* bare monoclinic ZrO2(-111), C atom (bonded to 3 H and N; one of 4 alike) of intact adsorbed Hf(NEtMe)4, coverage 0.75 per nm²: r2SCAN ΔSCF on r2SCAN+rVV10 geometries (remark: its lab check passed, but had no case like this) EB(C 1s) (adsorbate-free surface E_vac = 0, calibrated to one experimental line) 289.98 eV